Computed values

When WIr (P4/nmm, #129) is calculated with PET-OMat-S (machine-learned potential), the formation energy per atom is -0.11 eV atom⁻¹.
When NbSiC2 (P6_3mc, #186) is calculated with SevenNet-0 (machine-learned potential) (remark: doubtful: it relaxed to a cell whose proportions differ from the given one's by over 8%), the formation energy per atom is -0.10 eV atom⁻¹.
When VMoN2 (P-3m1, #164) is calculated with MACE-MPA-0 (machine-learned potential), the formation energy per atom is -0.68 eV atom⁻¹.
When NiTi2 (Fm-3m) is calculated with MACE-MPA-0 (machine-learned potential), the formation energy per atom is 0.03 eV atom⁻¹. Measurements on NiTi2 (Fd-3m) find a formation enthalpy of -80.4 kJ/mol (298 K).
We ran PET-OMAD-S (machine-learned potential) on LiLaAg2 (P4/mmm, #123) and found that its formation energy per atom is -0.12 eV atom⁻¹.
We ran PBE+U on LiFe3F7 (C2/c) and found that its formation energy per atom is -2.60 eV atom⁻¹.
When a sheet of SnSe2 is calculated with WC, the formation energy per atom is -0.34 eV atom⁻¹.
When alpha-Si3N4 (P31c) is calculated with SCAN (remark: doubtful: it includes the strain energy of another functional's geometry), the formation energy per atom is -1.34 eV atom⁻¹. Experimentally, it has a formation enthalpy of -850.9 kJ/mol (α).
When Pb2F3Cl (R3m, #160) is calculated with SevenNet-0 (machine-learned potential), the formation energy per atom is -2.07 eV atom⁻¹.
We ran SevenNet-0 (machine-learned potential) on Cs4AsF (R-3m, #166) (remark: doubtful: it relaxed to a cell whose proportions differ from the given one's by over 8%) and found that its formation energy per atom is -0.85 eV atom⁻¹.
When Ca2YFe3O8 (P4/mmm) is calculated with PBE+U, the formation energy per atom is -2.56 eV atom⁻¹.
When TiHf2O6 (C222, #21) is calculated with SevenNet-l3i5 (machine-learned potential), the formation energy per atom is -3.19 eV atom⁻¹.
When MgZnO2 (R3m, #160) is calculated with DFT-LDA, the formation energy per atom is -2.34 eV atom⁻¹.
When Co2Cu2InGa (P-6m2) is calculated with AM05 (remark: doubtful: it includes the strain energy of another functional's geometry), the formation energy per atom is 0.09 eV atom⁻¹.
When BaSrZr2O6 (Cmmm, #65) is calculated with DFT (PBEsol) (remark: doubtful: it includes the strain energy of another functional's geometry), the formation energy per atom is -3.39 eV atom⁻¹.
We ran r²SCAN+D3(BJ) on Mo3SnS8 (P-6m2) and found that its formation energy per atom is -0.77 eV atom⁻¹.
We ran DFT-LDA on barium titanium sulfide (BaTiS3) (Pm-3m, #221) and found that its formation energy per atom is -1.83 eV atom⁻¹.
When CdCuO2 (P4/mmm) is calculated with SevenNet-l3i5 (machine-learned potential), the formation energy per atom is -0.69 eV atom⁻¹.
When TiNbRu4Al2 (Pmm2, #25) is calculated with PET-OMat-S (machine-learned potential), the formation energy per atom is -0.38 eV atom⁻¹.
We ran PBE+U on GdAg2Zn9 (P63/mmc) and found that its formation energy per atom is -0.15 eV atom⁻¹.
We ran DFT-LDA on Na2TaNbO6 (Amm2, #38) and found that its formation energy per atom is -2.70 eV atom⁻¹.
When gallium nitride (GaN) (P-6m2, #187) is calculated with PET-OMAD-S (machine-learned potential), the formation energy per atom is 0.27 eV atom⁻¹. When GaN (P63mc) is measured, the formation enthalpy is -160 kJ/mol.
We ran rVV10 on GePtS2Se2 (P2/m) and found that its formation energy per atom is -0.36 eV atom⁻¹.
When Cd2CuO2Cl2 (I4/mmm, #139) is calculated with DFT-LDA, the formation energy per atom is -1.03 eV atom⁻¹.